Calculated properties

Compound; Symmetry; System; Method; Remark; Result; observed
wurtzite MgSe; P63mc; -; r²SCANh; -; "calculated largest energy gap near the Fermi level 3.902 eV; calculated HOMO-LUMO energy gap ΔEHL 3.902 eV"; MgSe (zinc blende, F-43m): band gap = 4.05 eV (300 K)
orthorhombic HfTi2O; Cmmm; (100) facet, 4.6 Å thick film; HSE; doubtful: it includes the strain energy of another functional's geometry; E_surf 1.97 J m-2; -
ZrGa2-type TiAl2; -; manganese replacing aluminum (Mn_Al) (site 1 of 3), on 1 of 24 sublattice sites; GGA-PBEsol; doubtful; net μ_spin per cell 1.883 Bohr magnetons; -
In2Al3P2As3; C2; (100) surface, 18.2 Å film; r²SCAN; -; E_surf 1.12 J m-2; -
orthorhombic MoCr; Cmmm; (010) facet, 10.7 Å thick film; LDA; -; density of electronic states g(E) within roughly 0.2 eV on either side of the Fermi level 0.969 states/eV per atom; -
rhombohedral SnS2; R-3m; calcium replacing tin (Ca_Sn) (site 2 of 2), on 1 of 12 sublattice sites; r²SCAN+D3(BJ); doubtful: the cell, or its vacuum, may be too small for this result; energy of substitution -0.09 eV; -
rhombohedral FrLuSe2; R-3m; (11-20) facet, 10.3 Å thick film; mBEEF; doubtful: it includes the strain energy of another functional's geometry; E_surf 0.40 J m-2; -
TaNbRu6; P4/mmm; -; r²SCAN; -; atomic volume 14.5 A^3/atom; -
SrPdAgAs2; P4/nmm; -; PET-OMat-S (machine-learned potential); -; "isotropic shear modulus μ (Hill approximation) 25.56 GPa; E_Hill 68.68 GPa; stiffness matrix element C11 108.6 GPa; stiffness matrix element C12 47.51 GPa; stiffness matrix element C13 59.71 GPa; stiffness matrix element C33 107.6 GPa"; -
TaMoReS6; -; two-dimensional (2D) nanosheet; LDA; -; VBM depth below vacuum 5.80 eV; -
orthorhombic SrAg2InGa; Imm2; -; r²SCAN; -; density of electronic states g(E) within roughly 0.4 eV on either side of the Fermi level 0.418 states/eV per atom; -
L21 TaCo2Al; -; cadmium replacing aluminum (Cd_Al), on 1 of 8 sublattice sites; GGA-PBEsol; doubtful; spin polarization near EF 6.75 %; -
rhombohedral In3Se4; R-3m; nickel replacing indium (Ni_In) (3-fold site), on 1 of 12 sublattice sites; PET-OMat-S (machine-learned potential); doubtful: it includes the strain energy of another functional's geometry; energy of substitution 1.22 eV; -
orthorhombic SrAuIn; Pnma; (010) facet, 4.7 Å thick film; GGA-PBEsol; -; E_surf 0.77 J m-2; -
K2NiF4-type Ca2SiO4; I4/mmm; palladium replacing calcium (Pd_Ca), doped with 25% palladium; TPSSh; -; "calculated largest energy gap near the Fermi level 2.596 eV; calculated HOMO-LUMO energy gap ΔEHL 2.596 eV"; -
orthorhombic SrCaMg4As2P2; Cmmm; -; HSE; -; atomic volume 22.9 A^3/atom; -
Co5NiCu2; Pmm2; neutral Ni vacancy, 32-atom cell; HSE; doubtful: the cells may be in different spin or electronic states, so their differences needn't come from the stated change; "density of electronic states g(E) within roughly 0.4 eV on either side of the Fermi level 0.272 states/eV per atom; spin polarization near EF -18.43 %; net μ_spin per cell 41.16 Bohr magnetons; maximum site-projected spin moment 2.096 Bohr magnetons"; -
moncheite (PtTe2); -; -; sX-LDA; -; density of electronic states g(E) within roughly 0.4 eV on either side of the Fermi level 0.339 states/eV per atom; -
Sr3Co2O4Cl2; I4/mmm; (101) surface, 11.4 Å film; r²SCAN; doubtful; density of electronic states g(E) within roughly 0.2 eV on either side of the Fermi level 0.157 states/eV per atom; -
tetragonal VNi2Al3; P4/mmm; -; WC; doubtful: it includes the strain energy of another functional's geometry; enthalpy of formation -0.52 eV per atom; -
orthorhombic Hg2ZnS3; Cmc21; (010) facet, 7.0 Å thick film; r²SCAN+D3(BJ)+SOC; -; VBM depth below vacuum 5.87 eV; -
trigonal In5GaP4As2; P3m1; neutral oxygen at an interstitial site (O_i), 36-atom cell, chemical potentials of the pure elements; GGA-PBEsol; -; defect formation enthalpy ΔHf -1.48 eV; -
orthorhombic Mg2ZnS2Se; Cmc21; -; r²SCAN; -; atomic volume 22.7 A^3/atom; -
trigonal Co5Ag3; P3m1; -; LAK; doubtful: it includes the strain energy of another functional's geometry; enthalpy of formation 0.32 eV per atom; -